According to DFT-r2SCAN, Mo in an interstitial position in zinc-blende ZnS (F-43m, No. 216) has a molybdenum Bader net charge at a total defect charge of +3 of 1.32 e, a molybdenum Bader net charge at a total defect charge of +2 of 1.05 e, a molybdenum Bader net charge at a total defect charge of +1 of 0.78 e and a molybdenum Bader net charge at a total defect charge of 0 of 0.54 e.
At the harmonic transition-state theory on optB88-vdW//rev-vdW-DF2 level, the reaction Cu(iPr-amd)* → Cu(CH3CH(CH3)NC(CH2)NCH(CH3)CH3)* + H* on Al/Cu-terminated η2-CuAl(001) (axes b < c < a) (iPr-amd: N,N'-diisopropylacetamidinate) (remark: the same calculation in rev-vdW-DF2 missed its lab check on barriers) shows a 200 °C forward rate constant, log10(k/s⁻¹) of 1.6, a 300 °C forward rate constant, log10(k/s⁻¹) of 3.6, a 400 °C forward rate constant, log10(k/s⁻¹) of 4.9, a log10 of the reverse rate coefficient in s⁻¹ per surface site at 300 °C, for unit coverages of the reacting species of 3.3 and a base-10 logarithm of the reactive sticking coefficient at 300 °C of 0.0.
According to HSE06 on r2SCAN geometries, Si3Ge (space group P-4m2) with substitutional P occupying 1.04% of the Si sublattice (3.8×10²⁰ atoms/cm³) (ordered alloy, periodic neutral dopants, site beside 4 Si, r2SCAN lattice of the undoped material, site symmetry -42m, SOC not included) (remark: not checked against measurements; another form is close in energy, and other methods may prefer it; the sampled k-points may miss some valleys) has an E_F relative to the CB edge of 0.300 eV.
At the rev-vdW-DF2 level, gaseous Ga(C8H13O3)3 (C8H13O3 has SMILES CC([O-])=CC(=O)OC(C)(C)C) (from the solid, SG P21/c, 4 formula units in the primitive cell, packing transferred from the Al analogue (hypothetical)) shows a dipole moment μ of 3.71 D and an average gallium–oxygen bond length of 1.979 Å.
According to r2SCAN+rVV10, a neutral Bi atom on Ge's site in chlorine-passivated germanium (001) surface with 2×1 periodicity (surface supercell of 1.28 nm²) (remark: includes a rearrangement of the surface; the dopant has lost some of that site's bonds) has an average length of the bonds to the host lattice formed by bismuth in the topmost atomic plane of 2.77 Å.
According to DFT (LDA), antipolar orthorhombic Pbca Hf0.5Zr0.5O2 with a barium cation fraction of 3.12% and a compensating oxygen-vacancy concentration of 1.56% of O sites (film constrained in plane to the (001) net of the polar phase, biaxially strained by -3%, own lowest-energy orientation, alloy modeled by one Zr16Hf15BaO63 SQS) (remark: not checked against measurements) has a computed band-gap energy (counting any defect levels) of 3.87 eV.
According to PBEsol ΔSCF on r2SCAN+rVV10 geometries, a C atom (in C2H6N; bonded to 3 H and N; one of 4 alike) of the adsorbed product of the step Ti(NMe2)3* → Ti(NMe2)2* + NMe2* (earlier: Ti(NMe2)4 dissociates at its bond to NMe2) on clean (111) surface of iridium (adsorption density 0.98 nm⁻²) (remark: its lab check passed, but had no case like this; the product may have lower forms) has a C 1s core-level binding energy relative to E_F (calibrated against one experimental peak) of 284.85 eV.
At the DFT-r2SCAN level, La replacing Si in a stack of amorphous HfO2 and amorphous SiO2 between TiN(001) electrodes, O excess 1.7 nm⁻² (9.6 Å from the electrode's outer plane at interface 2 (with the amorphous SiO2) and 1.2 Å from the boundary between the oxides, in the amorphous SiO2, at a site bonded to 4 O, 8.6×10¹³ per cm²) (remark: one site in one model; the defect moves or rebonds away from this site; includes a wider rearrangement of the stack; a lone defect's would differ; not checked against measurements) shows a formation energy at the electrode's Fermi level (against double hcp La and Si) of -2.68 eV.
According to DFT-PBEsol, a 5-atom Mg cluster on bare Ge(100), with buckled dimers (p(2×2)) (lowest form found, unreacted with the surface) (remark: the same calculation in r2SCAN+rVV10 missed its lab check; an atom lies within the surface; may include a change of the surface itself; a larger cell may hold a lower, longer shape; the flat form isn't level) has an E_(N−1) + E_1 − E_N (adsorbed clusters and isolated adatom) of 0.41 eV.
At the DFT-PBEsol level, the band of the antisymmetric Ru-C stretch of C bonded to O and Ru (mixed with the skeletal bend at C bonded to three C and Ru; one mode per cell) at the reacting site after the step Ru(dmbd)(CO)3 → Ru(dmbd)(CO)2* + CO (dmbd = 2,3-dimethylbutadiene) on β-Si3N4(0001) with surface densities of 6.0 nm⁻² for NH2 and 6.0 nm⁻² for NH (simulation cell of 1.5 nm²) (remark: the product may have lower forms) shows a mean length of the bonds involved in the stretch of 1.862 Å.
According to B2GP-PLYP-D3(BJ)//ωB97X-D3(BJ), the gas-phase dissociation LaCl3(NMe3) → LaCl3 + NMe3 (remark: not checked against measurements) has a bond strength (BDE, 0 K) of 1.65 eV.
At the r2SCAN on r2SCAN+rVV10 geometries level, a free-standing (101) film of 6 cation layers cut from tetragonal (P42/nmc) HfO2 (indexed on a 3.6 × 3.6 × 5.2 Å cell, with 2 H2O taken up on each face, doped with 1 La for Hf and 1 interstitial H per 45 Å² cell, dopants in the outermost cation layer at the face with the lower vacuum level before doping) (remark: the same calculation in r2SCAN+rVV10 missed its lab check; includes the doped film's leaving its phase) shows a segregation energy relative to the film center (negative if favorable) of -1.838 eV per La.
At the CCSD(T) with a fixed core hole on r2SCAN+rVV10 geometries level, an F atom (bonded to Si) of gaseous fluorotrimethylsilane (SiMe3F) (molecule in vacuo) shows a ΔBE(F 1s) vs. F bonded to H in HF(g) of -2.29 eV.
At the r2SCAN on HSE06 geometries level, a defect pair of a Ti dopant on a Hf site and an Al dopant on a Si site in HfSiO4 (I4_1/amd, No. 141) (charge +2, spin 3/2, about C1 symmetry, nucleus: O with 1 Si at 1.63 Å, 1 Hf at 2.27 Å and 1 Ti at 2.30 Å, 4.04 Å from the atom with the most spin) (remark: in a test radical the isotropic part was over 25% off the all-electron value) shows a ¹⁷O A_iso of -28.8 MHz and an anisotropic ¹⁷O hyperfine coupling constant b (A∥ = a + 2b) of -18.2 MHz.
According to DFT-r2SCAN, a Zn atom (bonded to 4 O; to 5 O without the defect; 2.58 Å from the defect) at an O vacancy holding one H (charge +1; as H on metal; the missing O was bonded to 1 Ga and 3 Zn; nearest metals Ga at 1.7 Å, Zn at 2.0 Å, Zn at 2.1 Å, Zn at 2.6 Å and Zn at 3.4 Å) in amorphous In-Ga-Zn oxide (In:Ga:Zn = 1:3:6) (remark: not checked against measurements; a learned potential made the glass; without the cell's charged background, about 0.2 eV higher per unit of positive charge; with the core hole its sign may differ) has a ΔE_B(Zn 1s, initial state) with respect to the pristine-film Zn average of 0.14 eV and an initial-state Zn 1s core-level binding energy shift relative to the same atom in the defect-free structure of 0.25 eV.
According to RPBE, a single Bi adatom at a B step (with a triangular microfacet) of Ti(0001) (remark: the same calculation in r2SCAN+rVV10 missed its lab check on barriers) has a hopping activation energy on the upper side of the step, on the terrace of 0.022 eV, a hopping activation energy along the base of the step of 0.144 eV, an interlayer hopping barrier E_a, upper step edge → lower terrace of 0.761 eV, an E_ES (hopping), descent saddle relative to terrace saddle of 0.707 eV, an E_a for step descent by exchange (initial state at the upper step edge) of 0.092 eV and a ΔE_ES for the exchange mechanism, E_TS(descent) − E_TS(terrace) of 0.039 eV.
At the harmonic transition-state theory on RPBE//rev-vdW-DF2 level, the reaction SiF2N(CH3)2* → N(CH3)2* + SiF2* on Si-terminated Mo5Si3(110) shows a 200 °C forward rate constant, log10(k/s⁻¹) of 9.0, a 300 °C forward rate constant, log10(k/s⁻¹) of 9.9, a 400 °C forward rate constant, log10(k/s⁻¹) of 10.5 and a log10 of the reverse rate coefficient in s⁻¹ per surface site at 300 °C, for unit coverages of the reacting species of 6.2.
At the PBE0-D3(BJ)/SMD//B3LYP-D4 level, the cleavage of the In–N bond by aqueous F⁻ in the InCl2(H2O)-NHIn(OH)2(H2O) cluster model of InN (3 additional explicit waters, etchant concentration 1 mol/L, via initial coordination of the entering group to the metal) (remark: this method missed its lab check; the change with temperature is unreliable; the metal has fewer neighbors than in many solids, so may react far more easily than its film; the metal may hold too few waters; ωB97M-V's barriers on metals are below measured ones; forms with a further bridge, which can be much lower, were left out) shows a log10 of the per-bond transition state theory rate in s⁻¹ at 80 °C in 1 M etchant of 2.6.
According to PBE0-D3(BJ)/SMD//B3LYP-D4, Ge–O scission by OH⁻(aq) in the Ge(OH)3-OSiH3 cluster representing the oxide of SiGe (2 additional explicit H₂O, etchant at 1 mol L⁻¹, associative reaction path) (remark: this method missed its lab check) has a Gibbs energy change ΔG for forming the prereaction complex from the separated reactants at 25 °C of -23.2 kJ/mol, a Gibbs energy of activation for TS1 measured from the separated reactants (Ge-O formation and H transfer, 25 °C) of 15.0 kJ/mol, a free energy of the adduct intermediate relative to the isolated reactants at 25 °C of -30.6 kJ/mol, a ΔG_TS2 relative to the free reactants (Ge-O breaking, T = 25 °C) of -8.2 kJ/mol and a free energy of the product complex with respect to the isolated reactants at 25 °C of -34.4 kJ/mol.
According to RPBE//rev-vdW-DF2, the reaction Zr(CH3O)* + H* → Zr* + CH3OH* on Si-terminated ZrSi2(021) (axes c < a < b) (remark: the path's real top is probably higher; only an estimate, as no saddle converged) has an activation energy E_a (reference: reactants adsorbed separately) of 2.19 eV.
According to B3LYP-D4/C-PCM, the second transition state in the aqueous oxidation of the Si-Si bond of SiF-Si across the dimer of a nine-atom cage cut from Si(100) and capped with H (a cluster model of silicon) by HO2⁻ (3 further explicit waters, etchant at 1 mol/L, multistep oxidation; at this point: Si-O forms, Si-Si breaks, O-O breaks and H transfer) has a silicon–silicon separation along the bond to the leaving group of 2.594 Å and a magnitude of the imaginary frequency ν‡ of 355 cm-1.
According to CCSD(T)//ωB97X-D3(BJ), the gas-phase dissociative ionization e⁻ + GaMe2(iBu) → GaMe(iBu) + CH3⁺ + 2 e⁻ (remark: not checked against measurements) has a reaction threshold energy from thermochemistry at 0 K of 13.07 eV.
According to DFT-HSE06, a Mg vacancy in rock-salt MgO (overall spin moment 1 μB when the defect charge is -1, 0 μB when it is -2) (remark: such energies were too low in their lab check) has a vertical photoluminescence energy for electron capture at charge -1 of 4.12 eV and an optical ionization energy (vertical) for hole detrapping from charge -1 of 2.42 eV.
According to DFT-HSE06, a defect pair of a Mg dopant on a Si site and a Mg dopant on a Si site in 4H-SiC (P6_3mc, No. 186) (hk configuration on the Si sublattice, M = 2 μB (q = 0) and 3 μB (q = -1), metastable geometry in the 0 charge state) (remark: may be a broken-symmetry spin state; the spin is unsure; such barriers missed their lab check, and real ones can be far lower) has a Marcus barrier for valence-band hole capture by the -1 charge state of 0.09 eV.
At the r2SCAN with semicore states level, an O atom (bonded to 2 Ga and 2 Zn at 1.84 to 2.11 Å) in amorphous gallium-zinc oxide (5:1 Ga:Zn) (quenched structure 8, no defects) (remark: such values missed their lab check; a learned potential made the glass) shows a nuclear quadrupole coupling constant C_Q of ¹⁷O of 2.50 MHz.
According to harmonic transition-state theory on r2SCAN+rVV10//rev-vdW-DF2, the reaction MoCp2Cl2* → MoCpCl2* + (Cp)* on Mo(110) precovered with 9.1 CO per nm² (A = 1.75 nm²) (remark: the same calculation in rev-vdW-DF2 missed its lab check on clean surfaces' barriers; an adsorbed state may be short-lived; the barrier may be far too high, as the path may not begin at the reactant's lowest pose; no saddle, and the path may rise further; may be too fast, as any rise to the separated fragments isn't counted) has a 200 °C forward rate constant, log10(k/s⁻¹) of 3.4, a 300 °C forward rate constant, log10(k/s⁻¹) of 5.3 and a 400 °C forward rate constant, log10(k/s⁻¹) of 6.7.
According to PBEsol on r2SCAN geometries, a Re dopant on an Al site in Ni2Al3 intermetallic (P-3m1, No. 164) (most favorable crystallographically distinct site) (remark: not checked against measurements) has a defect formation energy of dissolved Re, chemical potentials fixed by bulk Re and bulk Al of 2.59 eV.
According to rev-vdW-DF2 with spin-orbit coupling, a bilayer of α-In2Se3-type Al2Te3 (fourfold side up) on α-In2Se3-type Al2Te3 (fourfold side down) in AbBcA BcAaB stacking (stacking order: bottom → top, anions: uppercase) (remark: not checked against measurements) has a valence band edge relative to the vacuum level above the top surface (at 0.26 of the distance from Γ to M) of -4.343 eV, a fraction of the VBM state localized on layer 1 from the bottom of 50 %, a fraction of the VBM state localized on layer 2 from the bottom of 50 %, a lowest conduction-band energy referred to the vacuum above (at 0.87 of the way from the zone centre to M) of -3.661 eV, a layer 1 contribution to the CBM (layers counted from the bottom) of 50 % and a layer 2 contribution to the CBM (layers counted from the bottom) of 50 %.
According to DFT-r2SCAN, a defect pair of a Ge dopant on an Y site and an Al dopant on an Y site in bixbyite Y2O3 (charge state +1, C1 symmetry) has an interatomic distance d_Al–O from the defect Al, averaged over 2 adjacent O atoms of 1.856 Å and a net μ_spin of 0 Bohr magnetons.
According to harmonic transition-state theory on rev-vdW-DF2, the reaction Rh(acac)* → Rh(CH3C(O)CHC(CH2)O)* + H* on Rh(100) (acac: acetylacetonate) (remark: this method missed its lab check on barriers) has a 200 °C forward rate constant, log10(k/s⁻¹) of 10.7, a 300 °C forward rate constant, log10(k/s⁻¹) of 11.1, a 400 °C forward rate constant, log10(k/s⁻¹) of 11.4 and a log10 of the reverse rate coefficient in s⁻¹ per surface site at 300 °C, for unit coverages of the reacting species of 6.8.
At the r2SCAN ΔSCF on r2SCAN+rVV10 geometries level, an O atom (bonded to C and Si) of intact adsorbed Si(OEt)4 on bare monoclinic ZrO2(-111) (coverage 0.75 per nm²) (remark: its lab check passed, but had no case like this) shows a BE(O 1s) relative to E_vac of the surface prior to adsorption (single-line experimental calibration) of 537.15 eV, an O 1s binding energy shift relative to the substrate peak of 2.00 eV, an initial-state contribution to the O 1s core-level shift relative to the substrate peak of 0.38 eV and a final-state (screening) contribution to the O 1s binding energy shift from the substrate line of 1.62 eV.
According to r2SCAN with semicore states, an O atom (bonded to 1 In and 3 Ga at 1.93 to 2.19 Å) in a-InGaZnO (In:Ga:Zn = 1:4:1) (quenched structure 5, no defects) (remark: such values missed their lab check; a learned potential made the glass) has a nuclear quadrupole coupling constant C_Q of ¹⁷O of 1.53 MHz.